Calculated properties

ωB97X-D3(BJ) run on product complex for the gas-phase protonolysis reaction Rh(OH)2F4 + H2O → Rh(OH)3F3 + HF, spin multiplicity 4 finished: Rh-F distance (bond that the reaction breaks) = 3.50 Å, Rh-F Mayer bond order (bond that the reaction breaks) = 0.00, H-O distance (bond that the reaction breaks) = 3.02 Å, H-O Mayer bond order (bond that the reaction breaks) = 0.00, Rh-O distance (bond that the reaction forms) = 1.91 Å, Rh-O Mayer bond order (bond that the reaction forms) = 0.86
ωB97X-D3(BJ) run on the transition state of the gas-phase protolysis Rh(NH2)2F4 + NH3 → Rh(NH2)3F3 + HF, quartet path finished: Rh-F distance (breaking bond) = 2.92 Å, Rh-F Mayer bond order (breaking bond) = 0.10, H-N distance (breaking bond) = 1.60 Å, H-N Mayer bond order (breaking bond) = 0.16, Rh-N distance (forming bond) = 2.81 Å, Rh-N Mayer bond order (forming bond) = 0.11
ωB97X-D3(BJ) run on exchange reaction Rh(CH3)3F3(g) + Al(CH3)3(g) → Rh(CH3)4F2(g) + Al(CH3)2F(g) (remark: a species has a lower, rearranged form) finished: Rh-F distance (reacting bond in the first reactant) = 1.84 Å, Rh-F Mayer bond order (reacting bond in the first reactant) = 0.77, Hirshfeld charge on the Rh in the first reactant = 0.67 e
r²SCAN run on Cu [Fm-3m], Rh-F pair (Rh on Cu's site and F on Cu's site), supercell with 108 lattice sites finished: Rh-F distance (in the most stable configuration found) = 4.02 Å